Calculated properties

When Cs1 S1 Sn1 Te2 (P1, no. 1) is calculated with PBEsol, the avg. NN distance (Te) is 2.719 angstrom.

We ran HSE06+D3 on H1 Te2 Y1 (P2_1/m, no. 11) and found that its avg. NN distance (Te) is 2.347 angstrom.

We ran r²SCAN on Li4 S3 Te1 (P1, no. 1) and found that its avg. NN distance (Te) is 2.494 angstrom.